Computed values

* bare Ru(0001), reaction WCl5 → WCl4* + Cl* (dissociative adsorption), 1.01 nm² cell: rev-vdW-DF2//r2SCAN+rVV10 (remark: r2SCAN+rVV10 missed its lab check on barriers) E_a from the adsorbed state 0.17 eV, apparent barrier referenced to separated reactants -4.55 eV
* IGZO (P2/m), Va_{Zn} center, Ga and Zn ordered in rows, charge -2, atom: Ga with 5 O at 1.87 to 2.02 Å, 3.1 Å from the defect: r2SCAN ΔSCF (remark: such values missed their lab check, which had only other elements) Ga 2p core-level shift relative to the perfect crystal -0.94 eV, initial-state term of ΔE_B(Ga 2p) (defective minus perfect crystal) -0.96 eV, screening contribution to the Ga 2p binding-energy shift with respect to the pristine crystal 0.02 eV
* amorphous SiO2 with 2.1 OSiMe3 and 2.1 OH per nm², etch step (*O)3Si(OH) + HF(g) → (*O)2SiF(OH) + *OH (HF breaking the Si-O back bond), at the Si that starts bonded to O at 1.60, O at 1.61, O at 1.62 and O at 1.65 Å, whose 1.60 Å bond breaks, 1.45 nm² cell: transition-state theory on HSE06-D3(BJ)//r2SCAN+rVV10 (remark: r2SCAN+rVV10 missed its lab check on barriers; one patch of a glass that a learned potential made; one site of one small amorphous model) base-10 logarithm of the reaction rate in s⁻¹ per unoccupied site, starting from the gaseous reactant at 1 Torr and 25 °C -16.6, base-10 logarithm of the reaction rate in s⁻¹ per unoccupied site, starting from the gaseous reactant at 1 Torr and 250 °C -8.6, base-10 logarithm of the reaction rate in s⁻¹ per unoccupied site, starting from the gaseous reactant at 1 Torr and 600 °C -4.4, log10 of the elementary-step rate constant in s⁻¹ from the adsorbed state at T = 25 °C -12.6, log10 of the elementary-step rate constant in s⁻¹ from the adsorbed state at T = 250 °C -1.9, log10 of the elementary-step rate constant in s⁻¹ from the adsorbed state at T = 600 °C 3.7
* α-PbO2-phase TiO2 with 2 In on the Ti sublattice and 2 Cl on the O sublattice per 8-f.u. supercell, most stable configuration found, fully relaxed cell: HSE06 on r2SCAN+rVV10 geometries (remark: the same calculation in r2SCAN+rVV10 missed its lab check; the α-PbO2-type cell is partly reconstructed; these methods wrongly put other TiO2 phases below rutile; the α-PbO2-type cell's phonons weren't tested) ΔE vs. rutile 9.6 meV per formula unit
* polar orthorhombic (Pca21) HfO2, (001) film at -3% biaxial strain, uniform polarization reversal through the tetragonal structure: r2SCAN+rVV10 (remark: this method missed its lab check; real films switch at far lower fields) intrinsic switching field from the maximum slope of the energy path, forward 22.3 MV/cm, homogeneous-switching coercive field from the path's steepest slope, backward 21.8 MV/cm
* gas-phase ion-pair formation e⁻ + HfBr(NMe2) → Hf(NMe2)⁺ + Br⁻ + e⁻: r2SCAN-D4//ωB97X-D3(BJ) (remark: not checked against measurements; the spin-orbit correction may lower a closed shell slightly too much) 0 K thermochemical threshold energy 7.22 eV
* the aqueous cleavage of the Si-N bond of Si(NH2)(OH)2-NHSiH3 (a cluster model of silicon nitride) by HF, 3 further explicit waters, etchant at 1 mol/L, associative path: LC-ωPBE-D3(BJ)/SMD//B3LYP-D4 (remark: this method missed its lab check; probably overstates the barrier, as another protonated group would leave first; ωB97M-V's Si-N barriers are far below those from measured etch rates) activation free energy at 25 °C (largest rise from the reactants or any earlier minimum) 57.1 kJ mol⁻¹, log10 k (Eyring, per bond, k in s⁻¹, 25 °C, 1 M etchant) 2.8
* gas-phase reaction YI3 + H2O → YI2(OH) + HI: ωB97M-V//PBE0-D3(BJ) (remark: not checked against measurements; the saddle lies below the separated products; the reactants first form a complex; the barrier from the reactants' complex may be much higher) one-step barrier height in enthalpy at 298 K with respect to the free reactants -25.5 kJ mol⁻¹, one-step free-energy barrier at T = 298 K and p = 1 bar, measured from the isolated reactants 12 kJ mol⁻¹, one-step free-energy barrier at T = 500 K and p = 1 bar, measured from the isolated reactants 37 kJ mol⁻¹, one-step free-energy barrier at T = 700 K and p = 1 bar, measured from the isolated reactants 62 kJ mol⁻¹
* near-interface Si vacancy in SiO2/Si0.75Ge0.25(001) with the Si0.75Ge0.25 strained to match Si, at a depth of 4.8 Å in the Si0.75Ge0.25 from interface 2, with 1 Ge + 3 Si as nearest neighbors: HISS (remark: one site in one model; one charge is only metastable; a nearby site is lower; a lower state of another sort isn't counted; includes a wider rearrangement of the stack; the same calculation in HSE06 missed its lab check) energy of the -1/-2 transition level relative to the valence-band edge of Si0.75Ge0.25 1.29 eV
* N on O's site in amorphous In-Ga-Zn oxide (In:Ga:Zn = 3:1:1), charge +1, as N bonded to an O, with O bonded to Zn at 1.98 Å, In at 2.11 Å, and N bonded to Zn at 1.98 Å, In at 2.14 Å, In at 2.20 Å: r2SCAN (remark: a learned potential made the glass) O–N bond length 1.499 Å, highest local vibrational mode frequency of the defect (harmonic, frozen host) 825 1/cm, net charge on that O (Bader partitioning) -0.87 e, net charge on that N (Bader partitioning) -0.87 e
* Zn-Mo co-doped wurtzite GaN with 6.25% Zn and 2.08% Mo on the cation sites, zero stress, single Ga44Zn3MoN48 SQS, homogeneous polarization switching via the nonpolar h-BN-like phase: r2SCAN (remark: not checked against measurements) switching barrier E_b 434.6 meV per formula unit, relative energy of the reversed state (initial state = 0, dopants not redistributed) -3.6 meV per formula unit, ½ΔP on switching, c-axis component 132.6 μC/cm²
* Mo(110), with half a layer of O in threefold hollows (2×1), F atom (in C2F3O2; bonded to C; one of 3 alike) of reacted CF3COOH (split into C2F3O2 (on Mo) and H (on Mo)), coverage 0.89 per nm²: r2SCAN ΔSCF on r2SCAN+rVV10 geometries (remark: not checked against measurements; other products may be lower) chemical shift of the fluorine 1s binding energy relative to fluorine bonded to carbon in CF3COOH vapour, corrected by adding the work function of the adsorbate-free surface -1.42 eV, initial-state component of the F 1s binding energy shift with respect to F bound to C in gaseous CF3COOH, vacuum-referenced by adding the adsorbate-free surface's work function -0.03 eV, final-state term of ΔBE(F 1s) vs. F bonded to C in gas-phase CF3COOH, after adding the work function Φ of the adsorbate-free surface -1.39 eV
* the aqueous cleavage of the Sn-O bond of Sn(OH)3-OGa(OH)2(H2O) (a cluster model of an oxide of In, Ga, Zn or Sn, such as IGZO or ITO) by H3PO4, 3 further explicit waters, etchant at 1 mol/L, a path on which the metal first binds the new group: r2SCAN-D4/SMD//B3LYP-D4 (remark: this method missed its lab check; in ωB97M-V/SMD it lies below a neighboring minimum, so is no barrier from that side; includes the metal's uptake of water; the metal may hold too few waters; forms with a further bridge, which can be much lower, were left out) G_rel of the 4th TS (Sn–O bond-breaking step, 25 °C, separated reactants as reference) -49.9 kJ mol⁻¹
* amorphous TiO2 with 4.1 OH/nm², pyridine adsorbed, 1.46 nm² of surface per supercell: HSE06-D3(BJ)//r2SCAN+rVV10 (remark: not checked against measurements; one patch of a glass that a learned potential made) molecular adsorption energy, E(surface + molecule) − E(surface) − E(molecule) -1.44 eV
* interstitial C at the Σ5 (310)[001] symmetric tilt grain boundary in L12 Al3Sc, 1 solute atom per 1.06 nm²: RPBE (remark: not checked against measurements) change in Griffith work of interfacial separation per solute atom (Rice-Wang, negative if embrittling), solute at the energetically preferred site on either fracture surface -0.07 eV
* lanthanum–yttrium co-doped tetragonal HfO2 (P42/nmc), on 6.25% and 6.25% of cation sites respectively, with 3.12% of O sites vacant as compensation, relaxed lattice parameters and positions (zero stress), one Hf28La2Y2O62 SQS, no configurational averaging: r2SCAN (remark: the same calculation in r2SCAN+rVV10 missed its lab check; the tetragonal cell is distorted, and is tetragonal only on average) ΔE relative to the polar Pca2_1 phase 2.2 meV per formula unit
* H2O on pristine TiN(111) with an outermost Ti layer, coverage 1.08 per nm², reacted: split into OH (on Ti) and H (on Ti), 1 O-H bond opened: r2SCAN+rVV10 (remark: this method missed its lab check; the slab's magnetism is unchecked; the slab's magnetism is probably much exaggerated; other products may be lower) E_ads for reactive adsorption from the gas phase (negative if exothermic) -4.11 eV
* [Cu(H2O)6]²⁺ + CH3O3S⁻ = [Cu(CH3O3S)(H2O)5]⁺ + H2O (aqueous), ligand, in any protonation state: methanesulfonate: ωB97M-V/SMD//B3LYP-D4 with no outer waters (remark: this method missed its lab check; the method's mean absolute error on like measurements is 8.1 log units) log10 of the stability constant at 25 °C 2.7, standard reaction Gibbs energy at 25 °C -15.5 kJ mol⁻¹
* single Ru_ad on clean Al2O3(0001) (α phase): PBEsol (remark: the same calculation in r2SCAN+rVV10 missed its lab check on barriers; functionals disagree on its spin) hopping barrier along the easiest diffusion direction 0.513 eV
* borosilicate glass with four B to 15 Si (modelled as Si30B8O72), reaction Si-O + H2O → Si-OH + H-O of one molecule with one Si-O bond, at the bond with the lowest transition state found: r2SCAN+rVV10 (remark: barely checked against measurements; the glass is a bond-switching model; probably about 0.2 eV too low, to judge by coupled cluster on molecules) transition-state energy above the molecule's lowest state beside the bond 0.57 eV
* wurtzite Al0.75Sc0.25N with Mg on 4.17% of the cation sites and Si on 4.17% of the cation sites, stress-free, one quasi-random Al32Sc12Si2Mg2N48 cell: LDA (remark: not checked against measurements) a-axis lattice constant 3.206 Å, unit-cell dimension along the c axis 4.940 Å
* a-Si3N4 with an areal density of 4.3 per nm² for NH2 and 4.3 per nm² for NH, reaction N-H* + HfCp(NMe2)3 → N-Hf(C5H5)(NMe2)2* + HNMe2 (HfCp(NMe2)3 = (cyclopentadienyl)tris(dimethylamido)hafnium) at a full inhibitor layer of hexafluoroacetylacetone (enol) (bound by Hhfac + NH2* → C5HO2F6* + NH3; 1.7 per nm²), less one molecule per cell,, in-plane cell area 1.16 nm², pressure of the gas 10 Pa: transition-state theory on HSE06-D3(BJ)//r2SCAN+rVV10 (remark: not checked against measurements; its edge-sharing tetrahedra may be unusually reactive; one patch of a glass that a learned potential made; the slab has a lower form; with estimated vibrations) Arrhenius activation energy for reaction from the adsorbed state (250 °C) 0.60 eV, log10 of the rate constant from the adsorbed state in s⁻¹ at 250 °C 5.4, log10 of the back-reaction rate constant in s⁻¹ at 250 °C 8.8, log10 of the probability of reaction per gas-surface collision at 250 °C -3.8
* a-InGaZnO (In:Ga:Zn = 1:1:4), O atom (bonded to 1 In, 2 Ga and 1 Zn; 2.97 Å from the defect) at an O vacancy (charge +2; the missing O was bonded to 1 In and 3 Zn; nearest metals In at 1.6 Å, Zn at 2.5 Å, Zn at 2.5 Å, Zn at 2.7 Å and Ga at 3.0 Å): r2SCAN (remark: not checked against measurements; a learned potential made the glass; without the cell's charged background, about 0.2 eV higher per unit of positive charge; with the core hole its sign may differ) initial-state contribution to the O 1s binding energy shift from the average over O atoms in the defect-free film 0.50 eV, initial-state O 1s core-level binding energy shift relative to the same atom in the defect-free structure 0.23 eV
* adsorbate-free (010) face of NiSi (Miller indices referred to the Pnma cell with b shortest), reaction aniline → C6H6N* + H* (by C-H scission), 1.13 nm² of surface per supercell: RPBE//r2SCAN+rVV10 (remark: not checked against measurements; the slab has a lower form) ΔE_rxn (separated reactants → adsorbed products) -0.75 eV
* cubic boron arsenide, O_{As} center, charge state +1, off-center O, free-carrier scattering neglected, defect concentration 1×10²⁰ cm⁻³: PBEsol (partly with r2SCAN force constants) + T-matrix and Boltzmann transport (remark: the same calculation in r2SCAN missed its lab check on dopants that give free carriers; from a small supercell, whose images affect the defect strongly) phonon heat conductivity at a temperature of 200 K 128 W/m·K, phonon heat conductivity at a temperature of 400 K 78.9 W/m·K, phonon heat conductivity at a temperature of 600 K 62.7 W/m·K
* Rh(CH2CHCH2)2(CH2CHCH)* fragmentation step giving Rh(CH2CHCH2)2* + CH2CHCH* on an Rh(111) slab: rev-vdW-DF2 (remark: this method puts whole depositions too far uphill) energy change of the surface reaction, each species adsorbed on its own -0.10 eV
* Mo(NH2)* → Mo(NH)* + H* on the Mo/N-terminated β-Mo2N(001) surface: rev-vdW-DF2 N-H separation at the saddle point for the dissociating bond 1.46 Å, imaginary frequency of the transition state (magnitude, rigid slab) 1320 1/cm, net QTAIM charge on the adsorbate in the transition state -0.37 e, change in forward activation energy on including zero-point energy -0.21 eV
* the gas-phase reaction Hf(NEtMe)4 + NH3 → Hf(NH2)(NEtMe)3 + HNEtMe: r2SCAN-D4//PBE0-D3(BJ) (remark: not checked against measurements) reaction enthalpy at 298 K 1.8 kJ mol⁻¹
* CeMg2Si2-type BaPd2As2, r²SCAN geometry: PBEsol a-axis ρ₀λ figure of merit in the constant-mean-free-path approximation 18.5 ×10⁻¹⁶ Ω m², c-axis ρ₀λ figure of merit in the constant-mean-free-path approximation 30.2 ×10⁻¹⁶ Ω m², ρ_0λ from the directionally averaged conductivity in the constant-mean-free-path approximation 21.3 ×10⁻¹⁶ Ω m²
* antipolar orthorhombic Hf0.5Zr0.5O2 (Pbca) with 6.25 cat.% Y, 3.12 cat.% Ce and charge-compensating oxygen vacancies (1.56% of O sites), relaxed lattice parameters and positions (zero stress), one Zr15Hf14Y2CeO63 SQS, no configurational averaging: r2SCAN smallest pseudocubic lattice constant 5.061 Å, middle pseudocubic lattice parameter 5.121 Å, largest of the three pseudocubic cell lengths 5.265 Å
* atomic Cl on the Si-terminated C54-TiSi2(111) surface, axes a < b < c, 1.5 Cl atoms/nm², most stable site: rev-vdW-DF2 (remark: the clean surface is partly reconstructed) largest atomic displacement in the host lattice 0.12 Å, energy penalty for host lattice deformation 0.09 eV
* Co substituting for Al at the Σ3 (112)[1-10] symmetric tilt grain boundary in CsCl-type NiAl, one solute atom per 0.80 nm²: RPBE (remark: not checked against measurements) lowest segregation energy, referenced to a substitutional site in bulk NiAl (negative values favour segregation) -0.37 eV